Computed values

Ge2Bi2Se5, 2D slab, under an in-plane biaxial strain of +0.5% by PBEsol => average electron effective mass 0.11 m₀
Gd2CN2O2 [P-3m1], -0.75% (0001) biaxial strain by r²SCAN (remark: doubtful) => average electron effective mass 3.33 m₀
ZnCaAsI [R-3m], under +1.8% shear between [1-100] and [0001] by LDA => average electron effective mass 0.14 m₀
Al7P2As3Sb2 [Cm] by vdW-DF2 => average electron effective mass 0.38 m₀
SrB2O4 [Cccm] by SCAN => average electron effective mass 0.86 m₀
N [Immm], under 1.5 GPa pressure by TASK => average electron effective mass 1.89 m₀
β-cristobalite SiO2 [I-42d], -1.2% (100) biaxial strain by r²SCAN => average electron effective mass 0.54 m₀ [lab value: SiO2 (amorphous): electron mass = 0.5 m_e (film, tunnelling effective mass, thermally grown thin oxide, Fowler-Nordheim tunnelling)]
Sn2MgBr6 [C2/m] by rev-vdW-DF2 => average electron effective mass 0.49 m₀
SrZnYTaO6 [F-43m] by SCAN => average electron effective mass 0.77 m₀
FeBe4Si [F-43m] by BEEF-vdW => average electron effective mass 0.27 m₀
rhombohedral S, under 0.5 GPa pressure by LDA (remark: doubtful) => average electron effective mass 0.46 m₀
BaSiN2O8 [C2/m] by r²SCAN => average electron effective mass 0.73 m₀
kesterite Cu2ZnGeS4 [I-4] by r²SCAN+D3(BJ) => average electron effective mass 0.19 m₀
PAt3 [R-3] by rev-vdW-DF2 (remark: doubtful) => average electron effective mass 0.24 m₀
BaLi2SiO4 [I-42m], -2% (100) biaxial strain by r²SCAN+rVV10 => average electron effective mass 0.60 m₀
TaRbP2O8 [C2/m], uniaxial strain ∥ [001]: +1.5%, transverse dimensions constant by PBEsol (remark: doubtful) => average electron effective mass 1.19 m₀